Computed values

[r2SCAN+rVV10 with HSE06 band edges] In(001) (I4/mmm)/PtS(101) (P42/mmc) interface (remark: this method failed a lab check: a barrier's change between two metals on one substrate): Schottky barrier to the conduction band = 0.707 eV, Schottky barrier to the valence band = 0.859 eV
[r2SCAN+rVV10 with HSE06 band edges] film of Cu(111) on fluorite-type CdF2(110): Schottky barrier to the conduction band = 0.970 eV
[r2SCAN with HSE06 band edges] Al/AlAs(001) Schottky junction (remark: this method failed a lab check: a barrier's change between two contacts on one III–V crystal; this method failed a lab check: a barrier's change between two nitrides or other such compounds on Si or Ge): Schottky barrier to the conduction band = 0.863 eV, Schottky barrier to the valence band = 1.13 eV; vs experiment: Al on AlAs: Schottky barrier for electrons 0.85 eV (film, (100) face, n-type, MBE-grown (3x2) starting surface, I-V), Schottky barrier for holes 1.11 eV (single crystal, film, (100) face, MBE (3x2) surface)
[r2SCAN+rVV10 with HSE06 band edges] Ru2B3(10-10) (P63/mmc)/RbTmO2(10-14) (R-3m) interface, lattice match 2 (remark: this method failed a lab check: a barrier's change between two metals on one substrate; 4f levels left out): Schottky barrier to the conduction band = 2.17 eV, Schottky barrier to the valence band = 2.95 eV
[r2SCAN+rVV10 with HSE06 band edges] Rh(110) (Fm-3m)/Bi4Ge3O12(110) (I-43d) interface (remark: this method failed a lab check: a barrier's change between two metals on one substrate): Schottky barrier to the conduction band = 2.22 eV, Schottky barrier to the valence band = 2.36 eV
[r2SCAN+rVV10 with HSE06 band edges] film of Mo(110) on rock salt-type NaF(001): Schottky barrier to the conduction band = 3.30 eV
[r2SCAN+rVV10 with HSE06 band edges] CrB(111) (Cmcm)/Ba2ZrS4(001) (I4/mmm) interface (remark: this method failed a lab check: a barrier's change between two metals on one substrate): Schottky barrier to the conduction band = -0.995 eV, Schottky barrier to the valence band = 2.36 eV
[r2SCAN+rVV10 with HSE06 band edges] Ta2Se3(10-1) (P21/m)/HfO2(001) (P42/nmc) interface, lattice match 2 (remark: this method failed a lab check: a barrier's change between two metals on one substrate): Schottky barrier to the conduction band = 1.90 eV, Schottky barrier to the valence band = 4.41 eV
[r2SCAN with HSE06 band edges] WSi2/BP(001) Schottky junction (remark: this method failed a lab check: a barrier's change between two contacts on one III–V crystal; this method failed a lab check: a barrier's change between two nitrides or other such compounds on Si or Ge): Schottky barrier to the conduction band = 0.922 eV, Schottky barrier to the valence band = 1.03 eV
[r2SCAN+rVV10 with HSE06 band edges] Cu(100) (Fm-3m)/SrBi2Ta2O9(100) (Cmc21) interface (remark: this method failed a lab check: a barrier's change between two metals on one substrate): Schottky barrier to the conduction band = 0.734 eV, Schottky barrier to the valence band = 3.00 eV
[r2SCAN+rVV10 with HSE06 band edges] TiB(001) (Pnma)/CdZnTe2(112) (P-4m2) [zincblende (110)] interface (remark: this method failed a lab check: a barrier's change between two metals on one substrate): Schottky barrier to the conduction band = 0.433 eV, Schottky barrier to the valence band = 1.10 eV
[r2SCAN+rVV10 with HSE06 band edges] monolayer GaTe on NiSi2(111) (remark: this method failed a lab check: a barrier's change between two contacts, against spectra): Schottky barrier to the conduction band = 0.936 eV, Schottky barrier to the valence band = 1.19 eV
[r2SCAN+rVV10 with HSE06 band edges] CaAg(001) (Cmcm)/Si3N4(10-10) (P31c) interface (remark: this method failed a lab check: a barrier's change between two metals on one substrate): Schottky barrier to the conduction band = 3.12 eV, Schottky barrier to the valence band = 3.03 eV
[r2SCAN with HSE06 band edges] Tm/ZnTe(001) Schottky junction (remark: this method failed a lab check: a barrier's change between two contacts on one III–V crystal; this method failed a lab check: a barrier's change between two nitrides or other such compounds on Si or Ge; 4f levels left out): Schottky barrier to the conduction band = 0.602 eV, Schottky barrier to the valence band = 1.36 eV
[r2SCAN+rVV10 with HSE06 band edges] P-62m Pd2Si(0001) on P-3m1 BaMg2As2(0001) (remark: this method failed a lab check: a barrier's change between two metals on one substrate): Schottky barrier to the conduction band = 0.682 eV, Schottky barrier to the valence band = 0.891 eV
[r2SCAN+rVV10 with HSE06 band edges] Au(111) (Fm-3m)/GeS(001) (Pnma) interface, lattice match 4 (remark: this method failed a lab check: a barrier's change between two metals on one substrate): Schottky barrier to the conduction band = 1.06 eV, Schottky barrier to the valence band = 0.632 eV